wurtzite GaN [P6_3mc], vacancy-Al pair (VGa–AlGa), charge -1, spin 1, about C1 symmetry, nucleus: Ga with 4 N at 1.92 to 1.95 Å, 1.93 Å from the atom with the most spin by HSE06 => ⁶⁹Ga nuclear quadrupole coupling eQV_zz/h -13.7 MHz, quadrupolar asymmetry parameter ηQ 0.65, Voronoi atomic spin population ρ -0.003 electrons, local s-channel spin population (PAW-sphere projection) -0.005 electrons, spin-up minus spin-down p occupation in the atom's PAW sphere -0.011 electrons, d-projected spin magnetization within the atom's PAW sphere 0.010 electrons